First-principles data

Task: estimate the r2SCAN result for ordered ZrSn0.5Ge0.5Te [#139].
Answer: atomic volume 23 Å3/atom